According to LAK + Landauer transport, the [1-210]-tilt symmetric grain boundary on (10-14) in hcp-Zr (remark: the same calculation in r2SCAN missed its lab check; may include another fault beside the boundary; may depend on the cell's size; the boundary changed form in its last relaxation) has a specific resistance of 2.97 fΩ m², a mean electron reflection probability of 62.0 % and a G/A (Landauer) of 0.2088 ×10¹⁵ S/m².
According to PBEsol + Landauer transport, the BCC W(110)/BCC W(110) contact with a cubic (B1) TiN(001) interlayer 6 atomic layers thick (bottom-up layer order, 15:12:15 surface meshes in the common cell, largest strain 2.2%, in-plane misorientation of close-packed rows 8° between layers 1 and 2 and 8° between layers 2 and 3) (remark: the same calculation in r2SCAN missed its lab check on sharp joins of pure metals; an idealized interface) has a specific resistance of 3.00 fΩ m², a mean electron reflection probability of 72.6 % and a G/A (Landauer) of 0.2423 ×10¹⁵ S/m².
At the r2SCAN + Landauer transport level, the fcc Cu(111) / 1 atomic plane of bcc Mo(110) / fcc Cu(111) junction (bottom/middle/top, surface cell ratio 10:8:10, ε_max = 1.1%, in-plane rotation of close-packed rows between adjacent crystals 6° (lower interface), 6° (upper interface), leads co-oriented) (remark: this method missed its lab check on sharp joins of pure metals; an idealized interface) shows a specific resistance of 0.566 fΩ m², a mean electron reflection probability of 38.6 % and a G/A (Landauer) of 0.6817 ×10¹⁵ S/m².
At the LDA + Landauer transport level, the Σ9 (552)/(-1-12)[1-10] asymmetric tilt grain boundary in CsCl-type RuAl (remark: the same calculation in r2SCAN missed its lab check on pure metals' clean boundaries; its magnetic state is unsure) shows a specific resistance of 1.26 fΩ m², an average electron reflection coefficient, incident from the (552) grain of 63.5 %, an average electron reflection coefficient, incident from the (-1-12) grain of 63.2 % and a G/A (Landauer) of 0.5033 ×10¹⁵ S/m².